## SnBiSe [Cm]
r2SCAN+rVV10 results
interband ε_2 at 0.5 eV: 58
interband ε_2 at 0.75 eV: 37
interband ε_2 at 1 eV: 31
interband ε_2 at 1.25 eV: 22
interband ε_2 at 1.5 eV: 20
interband ε_2 at 2 eV: 24

## CaHf2P3 [P-3m1]
DFT-r2SCAN results
interband ε_2 at 3 eV: 13
interband ε_2 at 5 eV: 10

## Ga₂RhFe [P4/mmm]
DFT-r2SCAN results
interband ε_2 at 0.5 eV: 11
interband ε_2 at 0.75 eV: 22
interband ε_2 at 1 eV: 28
interband ε_2 at 1.25 eV: 38
interband ε_2 at 1.5 eV: 34
interband ε_2 at 2 eV: 21

## Zn₄Ni₄Sc₃ [Immm]
DFT-r2SCAN results
interband ε_2 at 3 eV: 10
interband ε_2 at 5 eV: 5.6

## V₆SiC₃ [P2₁/m]
DFT-r2SCAN results
interband ε_2 at 0.5 eV: 77
interband ε_2 at 0.75 eV: 53
interband ε_2 at 1 eV: 39
interband ε_2 at 1.25 eV: 34
interband ε_2 at 1.5 eV: 30
interband ε_2 at 2 eV: 23

## La2AuZn7 [P-4m2]
DFT-r2SCAN results
interband ε_2 at 0.5 eV: 95
interband ε_2 at 0.75 eV: 48
interband ε_2 at 1 eV: 31
interband ε_2 at 1.25 eV: 26
interband ε_2 at 1.5 eV: 21
interband ε_2 at 2 eV: 13

## Pt7Cu3 [C2/m]
DFT-r2SCAN results
interband ε_2 at 3 eV: 11
interband ε_2 at 5 eV: 4.6

## RhNi₂FeN [P4/mmm]
DFT-r2SCAN results
interband ε_2 at 3 eV: 14
interband ε_2 at 5 eV: 7.5

## Ag2ZnGa [Imm2]
DFT-r2SCAN results
interband ε_2 at 3 eV: 8.8
interband ε_2 at 5 eV: 3.5

## GaRhRuZr [F-43m]
DFT-r2SCAN results
interband ε_2 at 3 eV: 18
interband ε_2 at 5 eV: 14

## CuIrNbMg [F-43m]
DFT-r2SCAN results
interband ε_2 at 3 eV: 17
interband ε_2 at 5 eV: 10

## Mo₄Ta₃Ti₂ [P-3m1]
DFT-r2SCAN results
interband ε_2 at 0.5 eV: 111
interband ε_2 at 0.75 eV: 66
interband ε_2 at 1 eV: 40
interband ε_2 at 1.25 eV: 21
interband ε_2 at 1.5 eV: 23
interband ε_2 at 2 eV: 21

## Pt₂AsO₆ [P4₂/mnm]
DFT-r2SCAN results
interband ε_2 at 0.5 eV: 11
interband ε_2 at 0.75 eV: 5.2
interband ε_2 at 1 eV: 7.6
interband ε_2 at 1.25 eV: 11
interband ε_2 at 1.5 eV: 9.5
interband ε_2 at 2 eV: 6.6

## Zn₄Ag₈Ba [I4/mmm]
DFT-r2SCAN results
interband ε_2 at 0.5 eV: 102
interband ε_2 at 0.75 eV: 51
interband ε_2 at 1 eV: 35
interband ε_2 at 1.25 eV: 33
interband ε_2 at 1.5 eV: 21
interband ε_2 at 2 eV: 11

## Al₅ZnY₆ [Cmmm]
DFT-r2SCAN results
interband ε_2 at 3 eV: 16
interband ε_2 at 5 eV: 4.2

## PdScY₂O [P4/mmm]
DFT-r2SCAN results
interband ε_2 at 3 eV: 7.4
interband ε_2 at 5 eV: 5.7